Calculated properties

[r2SCAN] Na3V6N11 in P4bm, under biaxial strain of +3.6% in the (100) plane, other dimensions fixed: mean electron effective mass = 1.56 m_e